According to B3LYP-D4/C-PCM, the first transition state in the aqueous cleavage of the Si-N bond of Si(NH2)3-NH2 (a cluster model of silicon nitride) by water (3 further explicit waters, in pure water, associative path; at this point: Si-O forms) has an interatomic distance r(Si-N) for the bond to the departing group of 1.727 angstrom, a modulus of the imaginary frequency ωi of 117 cm^-1, a length of the forming Si–O bond of 2.570 angstrom and a ∠(forming bond, bond to LG) of 178 °. According to B3LYP-D4/C-PCM, the eighth transition state in the aqueous cleavage of the Si-N bond of Si(NH2)3-NHSi(NH2)3 (a cluster model of silicon nitride) by HF with H3O⁺ (3 further explicit waters, etchant at 1 mol/L, its parts already together, associative path; at this point: Si-N breaks) has an interatomic distance r(Si-N) for the bond to the departing group of 2.674 angstrom and a modulus of the imaginary frequency ωi of 74 cm^-1. According to B3LYP-D4/C-PCM, the third transition state in the aqueous cleavage of the Si-N bond of Si(NHSiH3)2(OH)-NHSiH3 (a cluster model of silicon nitride) by OH⁻ (3 further explicit waters, etchant at 1 mol/L, associative path; at this point: Si-N breaks) has an interatomic distance r(Si-N) for the bond to the departing group of 2.342 angstrom and a modulus of the imaginary frequency ωi of 84 cm^-1. According to B3LYP-D4/C-PCM, the second intermediate in the aqueous cleavage of the Si-N bond of Si(OH)3-NHSiH3 (a cluster model of silicon nitride) by F⁻ (3 further explicit waters, etchant at 1 mol/L, associative path; at this point: adduct) has an interatomic distance r(Si-N) for the bond to the departing group of 2.039 angstrom, a d(Si–F) of the new bond of 1.705 angstrom and a new bond–leaving group bond angle of 174 °.